Computed values

Compound & Symmetry & Case & Method & Remark & Result & lab value \\
\hline
Heusler AlRu2Ti & - & on the lattice of WRu2Al & GGA-PBEsol & - & mean Fermi velocity 3.326 10⁵ m/s & - \\
Ag3Sn & Pm-3m & - & GGA-PBEsol & - & mean Fermi velocity 11.72 10⁵ m/s; Drude plasma energy (mean over directions) 8.000 eV; resistivity times mean free path, ρλ (mean over directions) 9.362 10⁻¹⁶ Ω m² & - \\
D022 Al3V & - & - & GGA-PBE & - & mean Fermi velocity 2.124 10⁵ m/s & - \\
hcp La & P63/mmc & - & r²SCAN+rVV10 & - & mean Fermi velocity 3.643 10⁵ m/s & - \\
Ag & Fm-3m & - & GGA-PBEsol & - & mean Fermi velocity 14.14 10⁵ m/s; shear modulus (Hill average) 35.65 GPa; Young's modulus (Hill average) 97.27 GPa; elastic constant C11 144.6 GPa; elastic constant C12 106.7 GPa; elastic constant C44 54.34 GPa & shear modulus 29 GPa (polycrystal, cast block, average over directions, torsion), Young's modulus 82.7 GPa (isotropic), C11 124 GPa (A1, single crystal, 298 K, adiabatic), C12 89.7 GPa (single crystal, 293 K, isothermal), C44 45.5 GPa (fcc, single crystal) \\
AuCu3-type YIn3 & Pm-3m & -4.5% biaxial strain in the (001) plane, other dimensions held & WC & doubtful & mean Fermi velocity 6.697 10⁵ m/s & - \\
WC-type TeZr & - & - & GGA-PBE & - & mean Fermi velocity 2.611 10⁵ m/s & - \\
NaTl-type GaLi & - & - & vdW-DF2 & - & mean Fermi velocity 8.257 10⁵ m/s & - \\
Heusler ZrAu2In & Fm-3m & - & GGA-PBEsol & doubtful & mean Fermi velocity 7.034 10⁵ m/s & - \\
AgSn & P-3m1 & - & r²SCAN & doubtful & mean Fermi velocity 10.68 10⁵ m/s & - \\
B2 AlCo & - & +2.25% uniaxial strain along [110], other dimensions held & GGA-PBE & doubtful & mean Fermi velocity 2.759 10⁵ m/s & - \\
RhTe & P63/mmc & - & AM05 & doubtful & mean Fermi velocity 4.736 10⁵ m/s & - \\